DFT results

formula; system; method; remark; result
amorphous InGaZnO4 (cooled at 3 K/ps); "O atom (bonded to 2 Ga and 2 Zn; 3.01 Å from the defect) at an O vacancy (charge 0; the missing O was bonded to 1 In and 2 Ga; nearest metals Ga at 1.5 Å, Ga at 1.7 Å, In at 2.4 Å, In at 3.2 Å and Ga at 3.6 Å)"; HSE06 on r2SCAN geometries; "such values missed their lab check; a learned potential made the glass"; quadrupole coupling C_Q of ¹⁷O -2.73 MHz
a-In–Ga–Zn–O with cation ratio In:Ga:Zn = 1:4:1; Ga atom (bonded to 6 O at 1.92 to 2.04 Å), quenched structure 2, no defects; HSE06 on r2SCAN geometries; "such values missed their lab check; a learned potential made the glass"; quadrupole coupling C_Q of ⁷¹Ga -6.7 MHz
clean Si(001)-(2×1); reaction 2 Sb (top layer) → Sb2(g) + a dimer vacancy (desorption of a group V dimer) at the two atoms of one dimer (bare Sb and bare Sb), surface supercell of 2.36 nm²; HSE06-D3(BJ)//r2SCAN+rVV10; "not checked against measurements; a spin crossing wasn't calculated; its electronic state is in doubt; no saddle was found"; activation barrier 6.42 eV
wurtzite GaN; Cr-on-Ga substitution, 1 × 10^20 defects per cm^3, each with charge +1 and 2 unpaired electrons, no scattering by free carriers, mean over crystal directions; HSE06 (partly with r2SCAN force constants) + T-matrix and Boltzmann transport; "the same calculation in r2SCAN missed its lab check on dopants that give free carriers; the defect's scattering is probably a little low; leaves out scattering by the defect's spin or reorientation; the change in the bonds probably reaches beyond the atoms calculated; from a small supercell, whose images affect the defect strongly"; "lattice thermal conductivity at 300 K (free paths limited by boundaries to 20 nm) 19.5 W/(m K); lattice thermal conductivity at 300 K (free paths limited by boundaries to 100 nm) 50.4 W/(m K); lattice thermal conductivity at 300 K (free paths limited by boundaries to 1000 nm) 110 W/(m K)"
a-GaZnO (Ga:Zn = 5:1); "O atom (bonded to 3 Ga; 3.56 Å from the defect) at an O vacancy (charge +2; the missing O was bonded to 4 Ga; nearest metals Ga at 1.9 Å, Ga at 2.1 Å, Ga at 2.2 Å, Ga at 2.4 Å and Ga at 3.6 Å)"; HSE06 on r2SCAN geometries; "such values missed their lab check; a learned potential made the glass"; quadrupole coupling C_Q of ¹⁷O 5.50 MHz
H-covered Si(001)-2×1; band of the Si-H stretch of SiH bonded to three Si (one mode per cell) at the reacting site after the step BH3(g) + H* → BH2* + H2(g) (at a surface Ge atom next to Si), 2.4 nm² cell; rev-vdW-DF2; the product may have lower forms; mean length of the stretching bonds 1.499 Å
hydroxylated monoclinic HfO2(-111) surface (2.3 terminal OH/nm², 2.3 bridging OH/nm²); Ru atom (bonded to 10 C) of intact adsorbed RuCp2, areal coverage of 0.76 per square nanometer; r2SCAN+rVV10; -; "shortest bond length Ru-C 2.17 Å; longest bond length Ru-C 2.19 Å; height above the adsorbate-free surface's top heavy atom 3.2 Å"
cubic NiP2; -; rev-vdW-DF2; not checked against measurements; formation energy (from solid Ni and black phosphorus) -0.43 eV per atom
a-In–Ga–Zn–O with cation ratio In:Ga:Zn = 2:1:1; O atom (neighbours Zn at 1.99 Å (which has 4 O), Ga at 2.03 Å (5 O), In at 2.13 Å (5 O), In at 2.15 Å (5 O)), defect-free quenched configuration #1, spectral broadening 1 eV, measured ZnO peak used as the energy calibration standard; r2SCAN with a full core hole; "such values missed their lab check; a learned potential made the glass"; "onset of the O K-edge absorption (where the cross-section reaches 0.25 Mb) 532.15 eV; centroid of the O K-edge absorption (over 528 to 548 eV) 538.49 eV; peak energy of the O K-edge absorption (1st of 4 peaks) 534.7 eV; peak energy of the O K-edge absorption (2nd of 4 peaks) 539.0 eV; peak energy of the O K-edge absorption (3rd of 4 peaks) 541.4 eV; peak energy of the O K-edge absorption (4th of 4 peaks) 546.8 eV"
polar orthorhombic ZrO2; Pd-on-Zr substitution; r2SCAN; -; "distance from the Pd atom to its nearest neighbour, O (charge +1) 1.98 Å; displacement of the Pd atom from the lattice site (charge +1) 0.36 Å; distance from the Pd atom to its nearest neighbour, O (charge -3) 2.11 Å; displacement of the Pd atom from the lattice site (charge -3) 0.46 Å; distance from the Pd atom to its nearest neighbour, O (charge -4) 2.06 Å; displacement of the Pd atom from the lattice site (charge -4) 1.18 Å"
thermal ALD of Mo on Mo(110) from Mo(CO)6, then HI, then H2; doses: 10 Pa for 2 s then 100 Pa for 10 s then 100 Pa for 10 s, with 5 s purges; a mean-field microkinetic model on rev-vdW-DF2 (worse than guessing on published processes); "this model missed its lab check; the model has no sink for the precursor's carbon, so any that stays limits growth; saturation is unsure, as dense layers rebuild the surface; unlimited, CVD-like growth from an endless supply of gas, with solid C favoured; the precursor alone deposits more if its residues can form a compound"; net Mo growth per cycle (300 °C) 15000 atoms/nm²
CH3NH* → CH3* + NH* on Si-terminated tetragonal WSi2(112); -; harmonic transition-state theory on optB88-vdW//rev-vdW-DF2; "the same calculation in rev-vdW-DF2 missed its lab check on barriers; the surface itself rearranges"; "log10 of the forward rate constant in s⁻¹ (200 °C) -11.7; log10 of the forward rate constant in s⁻¹ (300 °C) -7.5; log10 of the forward rate constant in s⁻¹ (400 °C) -4.5; log10 of the backward rate constant in s⁻¹ (300 °C, per site at unit coverages) -14.2"
(111)-oriented bixbyite Sc2O3 with a clean surface; reaction Sc(acac)2* + Hacac(g) → Sc(acac)3* + H* (on O) at a top Sc atom (originally bonded to 5 O), cell area 1.67 nm²; HSE06-D3(BJ)//r2SCAN+rVV10; "not checked against measurements; a state may be metastable; the last uptake includes an O atom's return to its site"; reaction energy of the ligand's uptake -0.85 eV
junction of two fcc Cu(001) electrodes with 7 F atoms per nm² between them; lower layer first, close-packed rows parallel; PBEsol + Landauer transport; "the same calculation in r2SCAN missed its lab check on sharp joins of pure metals; an idealized interface"; "specific resistance 0.620 fΩ m²; mean electron reflection probability 40.8 %; Landauer conductance per area 0.6587 ×10¹⁵ S/m²"
reaction Si(SiH3)2F-SiH3 + F⁻ (Si-Si cleavage, aqueous, Si cluster model); explicit solvation by 3 further H2O, 1 mol dm⁻³ etchant, by an associative mechanism; ωB97M-V/C-PCM//B3LYP-D4; "this method missed its lab check; the change with temperature is unreliable"; log10 of the Eyring rate per bond in s⁻¹ (80 °C, 1 mol/L of etchant) 1.6
corundum (Al2O3); Ir-on-Al substitution, total magnetic moment 1 μB for q = -3 and 0 μB for q = -4; HSE06; "one charge is never the lowest (negative U); an unsure charge correction; such energies were too low in their lab check"; "vertical photoionization energy (electron release from charge -4) 3.62 eV; vertical emission energy if radiative (hole capture at charge -4) 4.50 eV"
the reaction SiCl3* → SiCl2* + Cl* on Mo/Si-terminated tetragonal MoSi2(110); -; r2SCAN+rVV10//rev-vdW-DF2; not checked against measurements; reaction energy (each species adsorbed separately) -0.11 eV
tetragonal (P42/nmc) HfO2 with Sr on 6.25% of the cation sites and compensating vacancies on 3.12% of the O sites; clamped to the polar phase's (111) plane at -2% biaxial strain, in its own lowest orientation, one quasi-random Hf30Sr2O62 cell; r2SCAN+rVV10; "not checked against measurements; the tetragonal cell is distorted, and is tetragonal only on average"; "shortest edge of the pseudocubic cell 5.078 Å; middle edge of the pseudocubic cell 5.085 Å; longest edge of the pseudocubic cell 5.167 Å"
wurtzite AlN alloyed with Lu at 33.3% of the cation sites; (0001) epitaxial film, +1% biaxial strain, alloy modeled by one Al32Lu16N48 SQS; r2SCAN; the same calculation in r2SCAN+rVV10 missed its lab check; "optical permittivity perpendicular to c 5.00; optical permittivity along c 5.18"
the gas-phase dissociative ionization e⁻ + MoOF → MoF⁺ + O + 2 e⁻; -; r2SCAN-D4//ωB97X-D3(BJ); not checked against measurements; thermochemical threshold energy at 0 K 14.78 eV
a Si vacancy near the interface of pseudomorphic Si0.5Ge0.5 on Si(001); 3.5 Å into the Si0.5Ge0.5 from interface 1, at a site bonded to 2 Ge + 2 Si; HSE06; one site in one model; "net spin moment (charge state 0) 0.00 μB; shortest distance across the vacancy, Si-Ge (charge state 0) 2.87 Å"
atomic C on Ir(211); -; RPBE//rev-vdW-DF2; the same calculation in rev-vdW-DF2 missed its lab check; formation energy (against CH4(g) and H2(g)) 1.58 eV
H⁺ fragment ion production via e⁻ + SnH2(NH2)2 → SnH(NH2)2 + H⁺ + 2e⁻ in the gas phase; -; CCSD(T)//ωB97X-D3(BJ); not checked against measurements; thermochemical threshold energy at 0 K 16.69 eV
reaction Rh(EtCp)(cod)(g) + 9/4 CH3OH(g) → Rh(s) + 15/2 C2H4(g) + 9/4 CO(g); cod: 1,5-cyclooctadiene; ωB97M(2) with measured sublimation enthalpies; the same calculation in ωB97M-V missed its lab check; reaction enthalpy at 298 K 5.19 eV